Computed values

Compound  Space group  System  Theory  Thermoelectric power at 900 K and a carrier density of 1e+18 cm⁻³ [uV/K]  Thermoelectric power at 900 K and a carrier density of 1e+19 cm⁻³ [uV/K]  Thermoelectric power at 900 K and a carrier density of 1e+20 cm⁻³ [uV/K]  Thermoelectric power at 900 K and a carrier density of 1e+21 cm⁻³ [uV/K]
Te4O9  R-3  valence-band holes  r²SCAN + spin-orbit coupling  808  609  411  212